Formula & Space group & Case & Functional & Remark & Result \\
\hline
Cd6Se5Te & P3m1, trigonal & substitutional In on the Cd site (site 3 of 6), substitution level 1/18 & r2SCAN & doubtful: the moment doesn't fit the electron count, so bands are partly filled on this k-mesh & total magnetization of the cell 0.556 μB; highest spin moment of any atom 0.105 μB \\
GaAlO3 (gallium aluminum oxide) & R32, rhombohedral & neutral Ga monovacancy, calculated in a cell of 40 atoms & PBE+D3 & - & total magnetization of the cell 3 μB; highest spin moment of any atom 0.462 μB \\
Cd2GaTaP4 & Pmm2 & Ge substituting for Ga, 1 in 4 & LDA & doubtful: the moment doesn't fit the electron count, so bands are partly filled on this k-mesh & total magnetization of the cell 0.686 μB; highest spin moment of any atom 0.152 μB \\
CdZn2S3 & P3m1 & neutral Cd vacancy (site 1 of 2), 36-atom cell & WC & doubtful: the moment doesn't fit the electron count, so bands are partly filled on this k-mesh & total magnetization of the cell 0.643 μB; highest spin moment of any atom 0.059 μB \\
GeS & - & Sb substituting for S in a sheet, 6.25% Sb & PBE & doubtful & total magnetization of the cell 0.500 μB; highest spin moment of any atom 0.059 μB \\
Tl2SiF6 & Fm-3m, cubic & neutral F monovacancy, calculated in a cell of 36 atoms & PBE & - & total magnetization of the cell 1 μB; highest spin moment of any atom 0.530 μB \\
BTaO4 & I41/amd & Cd substituting for B, 1 in 6 & PBEsol & - & total magnetization of the cell 0.993 μB; highest spin moment of any atom 0.147 μB \\
ScAlN2 & R3m & neutral F interstitial, 28-atom cell & LDA & - & total magnetization of the cell 1 μB; highest spin moment of any atom 0.109 μB \\
ordered Si0.5Sn0.5 & P3m1, trigonal & neutral Si monovacancy (site 2 of 3), calculated in a cell of 24 atoms & SCAN & - & total magnetization of the cell 0.000 μB; highest spin moment of any atom 0.000 μB \\
calcite-type LuBO3 & - & substitutional Cl on the O site, doped with 5.56% chlorine & revPBE & - & total magnetization of the cell 1 μB \\
YInGa2N4 (yttrium indium gallium nitride) & I-4, tetragonal & substitutional Ca on the Y site, substitution level 1/4 & r2SCAN & - & total magnetization of the cell 0.999 μB; highest spin moment of any atom 0.168 μB \\
Ga5AlN6 (gallium aluminum nitride) & Cm, monoclinic & neutral Ga monovacancy (site 4 of 5), calculated in a cell of 36 atoms & r2SCAN & - & total magnetization of the cell 3 μB; highest spin moment of any atom 0.269 μB \\
moganite (SiO2) & - & substitutional N on the O site (site 2 of 3), doped with 8.33% nitrogen & SCAN & - & total magnetization of the cell 1 μB; highest spin moment of any atom 0.594 μB \\
sulvanite Cu3NbSe4 & P-43m & Re substituting for Nb, 1 in 4 & PBEsol & - & total magnetization of the cell 2 μB; highest spin moment of any atom 0.978 μB \\
Cs2AgInCl6 double perovskite & Fm-3m, cubic & neutral Cs monovacancy, calculated in a cell of 30 atoms & PBE & doubtful & total magnetization of the cell 0.168 μB; highest spin moment of any atom 0.057 μB \\
ordered Mg0.5Zn0.5O & P3m1, trigonal & neutral Zn monovacancy, calculated in a cell of 36 atoms & LDA & - & total magnetization of the cell 2 μB; highest spin moment of any atom 0.332 μB \\
ScAl3N4 & Pmm2 & Sn substituting for Al (site 2 of 2), 1 in 12 & PBE & doubtful & total magnetization of the cell 0.097 μB; highest spin moment of any atom 0.008 μB \\
LiMnO2 (lithium manganese oxide) & P2/c, monoclinic & neutral antisite Li on the Mn sublattice, calculated in a cell of 32 atoms & PBE & doubtful & total magnetization of the cell 1.999 μB \\
GaAs (gallium arsenide) & Cmc21, orthorhombic & neutral As monovacancy, +1% biaxial strain in the (10-10) plane, 32-atom supercell & HSE06 & doubtful & total magnetization of the cell 0.250 μB; highest spin moment of any atom 0.024 μB \\
NaCoZr2F11 (sodium cobalt zirconium fluoride) & C2/m, monoclinic & substitutional O on the F site (site 5 of 5), doped with 9.09% oxygen & PBE & - & total magnetization of the cell 4 μB; highest spin moment of any atom 3.044 μB \\
ordered In0.5Ga0.5As & P3m1, trigonal & substitutional Sn on the As site (next to 1 Ga and 3 In), substitution level 1/18 & PBEsol & doubtful & total magnetization of the cell 0.169 μB; highest spin moment of any atom 0.019 μB \\
In2AlGaP2As2 & Fmm2 & Fe substituting for Al, 1 in 4 & AM05 & doubtful: the moment doesn't fit the electron count, so bands are partly filled on this k-mesh & total magnetization of the cell 4.487 μB; highest spin moment of any atom 3.278 μB \\
calcite-type GaBO3 & R-3c, rhombohedral & substitutional N on the O site, doped with 16.7% nitrogen & PBE & - & total magnetization of the cell 1 μB; highest spin moment of any atom 0.439 μB \\
Sr2ZnN2 (strontium zinc nitride) & I4/mmm, tetragonal & substitutional Ag on the Zn site, substitution level 1/5 & revPBE+D3(BJ) & doubtful & total magnetization of the cell 0.320 μB; highest spin moment of any atom 0.067 μB \\
In2Ga3AlN6 (indium gallium aluminum nitride) & P3m1, trigonal & neutral N monovacancy (site 3 of 6), calculated in a cell of 48 atoms & r2SCAN+rVV10 & doubtful & total magnetization of the cell 0.250 μB; highest spin moment of any atom 0.010 μB \\
KNaSe & F-43m & As substituting for Se, 1 in 8 & revPBE+D3(BJ) & - & total magnetization of the cell 1 μB; highest spin moment of any atom 0.325 μB \\
chalcopyrite MgSiP2 & I-42d, tetragonal & neutral P monovacancy, calculated in a cell of 32 atoms & r2SCAN & - & total magnetization of the cell 1 μB; highest spin moment of any atom 0.124 μB \\
Na2Cu2TeO6 & C2/m, monoclinic & substitutional Ta on the Te site, substitution level 1/4 & PBEsol & - & total magnetization of the cell 1 μB; highest spin moment of any atom 0.541 μB \\
rock-salt RbBr & Fm-3m, cubic & substitutional S on the Br site, doped with 25% sulfur & HSE06+D3(BJ) & - & total magnetization of the cell 1 μB \\
wurtzite ZnSe & P63mc, hexagonal & substitutional Fe on the Zn site, 25% Fe doping, +2% biaxial strain in the (0001) plane & MS2 & - & total magnetization of the cell 4 μB; highest spin moment of any atom 3.326 μB \\
Ga2TiO5 (gallium titanium oxide) & C2/c, monoclinic & neutral Ga monovacancy, calculated in a cell of 32 atoms & PBE & - & total magnetization of the cell 2.999 μB; highest spin moment of any atom 0.481 μB \\
K2TaNbO6 & Pm & neutral O vacancy (site 4 of 5), 30-atom cell & BLYP & doubtful & total magnetization of the cell 0.292 μB; highest spin moment of any atom 0.094 μB \\